Computed values

Formula  Space group  Case  Method  Remark  Result
Al4 Ca1  I4/mmm, tetragonal  off-center substitutional Cl at the Al site, the 4d Al site  r2SCAN + defect scattering theory  not checked against measurements  residual resistivity in the dilute limit (averaged over directions) 43.5 μΩ cm per at.%; residual resistivity in the dilute limit (along a) 26.7 μΩ cm per at.%; residual resistivity in the dilute limit (along c) 77.2 μΩ cm per at.%
wurtzite GaN  P63mc  Sr on Ga's site  HSE06 hybrid DFT  -  distance from the Sr atom to its nearest neighbour, N (charge +1) 2.29 Å; displacement of the Sr atom from the lattice site (charge +1) 0.15 Å; distance from the Sr atom to its nearest neighbour, N (charge 0) 2.28 Å; displacement of the Sr atom from the lattice site (charge 0) 0.20 Å; distance from the Sr atom to its nearest neighbour, N (charge -1) 2.27 Å; displacement of the Sr atom from the lattice site (charge -1) 0.03 Å
an extra Ir atom in amorphous Cu50Ta50  -  relaxed from the largest voids, mean over sites  RPBE on r2SCAN geometries  the same calculation in r2SCAN missed its lab check; a learned potential made the glass; other atoms move most in some hops; single hops understate the barrier to diffusion  barrier of the easiest single hop 1.39 eV
dissociation of adsorbed OH into adsorbed H and O on Al-terminated θ-CuAl₂(001)  -  -  RPBE//rev-vdW-DF2  not checked against measurements  reaction energy (each species adsorbed separately) -0.66 eV